Simulation summary

compound & case & functional & remark & result \\
\hline
amorphous InGaZnO4 of low density (5.53 g/cm³) & Ga atom (bonded to 4 O; 3.82 Å from the defect) at an O vacancy holding two H (charge 0; as two H on metals; the missing O was bonded to 1 In and 2 Ga; nearest metals Ga at 1.6 Å, In at 2.2 Å, Ga at 2.5 Å, Zn at 2.9 Å and Ga at 3.6 Å) & r2SCAN & such values missed their lab check; a learned potential made the glass & ⁷¹Ga QCC (C_Q) -10.8 MHz; η (EFG) 0.46 \\
amorphous In-Ga-Zn oxide (In:Ga:Zn = 2:1:1) & Ga atom (bonded to 4 O at 1.83 to 1.92 Å), defect-free, quenched sample 7 & HSE06 on r2SCAN geometries & such values missed their lab check; a learned potential made the glass & ⁷¹Ga QCC (C_Q) 24.5 MHz \\